DFT results

A full inhibitor layer of butyl(dimethylamino)dimethylsilane (bound by SiMe2(nBu)(NMe2) → SiC8H20N* + ½ H2) on bare Ru(0001) surface (1.9 molecules per nm² in a 1.57 nm² surface cell) was studied in RPBE//r2SCAN+rVV10 (remark: r2SCAN+rVV10 missed its lab check on layers' densities and losses), where its mean ΔE_r per molecule equals 1.16 eV and its ΔE_rxn for re-adsorbing the most weakly bound molecule equals 1.63 eV. A full inhibitor layer of (diethylamino)trimethylsilane (bound by SiMe3(NEt2) + H* → SiC3H9* + C4H11N) on amorphous SiO₂ with 4.1 OH/nm² (2.8 molecules per nm² in a 1.45 nm² surface cell) was studied in ωB97M-V//r2SCAN+rVV10 (remark: r2SCAN+rVV10 missed its lab check on layers' densities and losses; one patch of a glass that a learned potential made; the slab has a lower form), where its mean ΔE_r per molecule equals -0.96 eV and its ΔE_rxn for re-adsorbing the most weakly bound molecule equals -0.75 eV.